{"compound": "BaSe₂Mo₂O₁₁", "space_group": "Cmc2₁", "system": "(010) plane strained biaxially by +0.75%", "method": "PBEsol", "remark": "doubtful", "directionally averaged hole effective mass (harmonic mean) [m₀]": 3.839}
{"compound": "AuNdO₂", "space_group": "R3̄m", "method": "SevenNet-0 (machine-learned potential)", "remark": "without LO-TO splitting", "highest Γ-point phonon frequency [1/cm]": 412}
{"compound": "Pd4Cu5", "space_group": "Immm", "method": "PBEsol", "bulk modulus B [GPa]": 184}
{"compound": "Cs₂CaCd₂Te₄", "space_group": "C2/m", "method": "HSE06", "calculated VBM–CBM gap [eV]": 2.3}
{"compound": "Ir₅CoNi₂", "space_group": "I4/mmm", "method": "MS2", "near-Fermi-level density of states (DOS, window half-width ≈ 0.2 eV) [states/eV per atom]": 1.163, "spin polarisation in the vicinity of the Fermi level [%]": 17.66, "largest local spin magnetic moment μ_spin [μ_B]": 1.736}
{"compound": "CoNi", "space_group": "Pm3̄m", "method": "LAK", "remark": "doubtful: it includes the strain energy of another functional's geometry", "total energy with respect to the P4/mmm structure [meV atom⁻¹]": 131.3}
{"compound": "Nb₃WFe₂", "space_group": "P4/mmm", "system": "NM calculation", "method": "PBEsol", "near-Fermi-level density of states (DOS, window half-width ≈ 0.4 eV) [states/eV per atom]": 1.076, "E − EFM (reference started ferromagnetic) [meV per Fe atom]": 50.99}
{"compound": "anti-CdI2-type dititanium oxide", "space_group": "P3̄m1", "method": "mBEEF", "near-Fermi-level density of states (DOS, window half-width ≈ 0.2 eV) [states/eV per atom]": 0.317, "mean Fermi speed [10⁵ m/s]": 4.300}
{"compound": "Ba₂Mg₂Sb₃", "space_group": "C2/m", "system": "+0.5% strain applied along the [001] axis", "method": "PBEsol", "remark": "doubtful: the gap is so narrow that the bands may be inverted", "electron effective mass [m₀]": 0.38}
{"compound": "NbRuCoAl", "space_group": "F-43m", "method": "MS-PBEl", "formation enthalpy [eV per atom]": -0.6}
{"compound": "NaPuCO₅", "space_group": "P6₃/mmc", "system": "(112̄0) plane strained biaxially by +2.4%", "method": "LDA+U", "net magnetic moment μ [μB/atom]": 0.4}
{"compound": "LiVRhTl", "space_group": "F4̄3m", "method": "PET-OMat-S+D3(BJ) (machine-learned potential)", "Voigt–Reuss–Hill shear modulus [GPa]": 29.21, "E_Hill [GPa]": 82.31, "C11 [GPa]": 179.7, "C12 [GPa]": 135.7, "C44 [GPa]": 35.29, "Poisson's ratio (Hill)": 0.409}
{"compound": "Cd₄Zn₂Se₅Te", "space_group": "P3m1", "method": "Stillinger-Weber (force field)", "lowest optical phonon frequency at Γ (imaginary shown as negative) [1/cm]": 30.87}
{"compound": "WMoO₆", "system": "two-dimensional crystal", "method": "PBEsol", "calculated VBM–CBM gap [eV]": 1.2}
{"compound": "NbW₂S₃Te₃", "space_group": "Cm", "method": "rVV10", "near-Fermi-level density of states (DOS, window half-width ≈ 0.2 eV) [states/eV per atom]": 0.425}
{"compound": "Sc4PSeS2", "space_group": "P2/m", "system": "+2% biaxial strain in the (100) plane, other dimensions held", "method": "r²SCAN", "average nearest-neighbor distance [Å]": 2.649, "shortest bond length from Se to its first coordination sphere [Å]": 2.770, "maximum distance from Se to its first-shell neighbors [Å]": 2.781}
{"compound": "ScPS₂", "space_group": "C2/c", "method": "PET-OMAD-S (machine-learned potential)", "lowest optical phonon frequency at Γ (imaginary shown as negative) [1/cm]": -215.2}
{"compound": "Ga₂B₂NAs₃", "space_group": "Amm2", "method": "vdW-DF3-opt1", "formation enthalpy [eV per atom]": 0.1}
{"compound": "C₅H₁₁NO₂", "space_group": "P2₁/c", "system": "under 2 GPa", "method": "rVV10", "lowest optical phonon frequency at Γ (imaginary shown as negative) [1/cm]": 44.26}
{"compound": "V₃Ta₅", "space_group": "P4/mmm", "system": "(001) plane strained biaxially by -1%", "method": "PET-OMat-S (machine-learned potential)", "mean atomic volume [A^3/atom]": 16}
{"compound": "AsS₂", "space_group": "P3̄m1", "method": "r2SCAN+D3(BJ)", "formation enthalpy [eV per atom]": 0.0}
{"compound": "Nb₃Cr₂Mo₃", "space_group": "Immm", "method": "PBEsol", "mean atomic volume [A^3/atom]": 15}
{"compound": "Fe₂TeSeS₂", "space_group": "Pm", "system": "(100) plane strained biaxially by +2%", "method": "r²SCAN", "remark": "doubtful: the gap is so narrow that the bands may be crossed or inverted", "calculated VBM–CBM gap [eV]": 0.1}
{"compound": "CrTiH5", "space_group": "Immm", "method": "r2SCAN+rVV10", "remark": "doubtful: it includes the strain energy of another functional's geometry", "formation enthalpy [eV per atom]": 0.1}
{"compound": "Zr2VNi3", "space_group": "R-3m", "method": "PET-OMat-S (machine-learned potential)", "formation enthalpy [eV per atom]": -0.3}
{"compound": "MnNi₁₀", "space_group": "C2/m", "method": "PBEsol", "net magnetic moment μ [μB/atom]": 0.8}
{"compound": "Nb₄ZnSnC₂", "space_group": "P6̄m2", "method": "PET-OMat-S (machine-learned potential)", "bulk modulus B [GPa]": 148}
{"compound": "BSe", "space_group": "R-3m", "system": "at 1 GPa", "method": "HSE03", "calculated VBM–CBM gap [eV]": 2.4}
{"compound": "C5H10N10O2", "space_group": "P-1", "method": "r2SCAN+D4", "calculated direct gap Eg,dir [eV]": 3.586}
{"compound": "Cu₂NiSn", "space_group": "P4/mmm", "system": "-4.5% strain applied along the [110] axis", "method": "HSE06", "remark": "without LO-TO splitting", "highest Γ-point phonon frequency [1/cm]": 262}
{"compound": "Ni₃Au₂Ga₂", "space_group": "R3̄m", "method": "r²SCAN", "formation enthalpy [eV per atom]": -0.2}
{"compound": "NiPd2Fe", "space_group": "P4/mmm", "method": "MVS", "near-Fermi-level density of states (DOS, window half-width ≈ 0.2 eV) [states/eV per atom]": 0.597, "spin polarisation in the vicinity of the Fermi level [%]": -59.30, "largest local spin magnetic moment μ_spin [μ_B]": 3.410}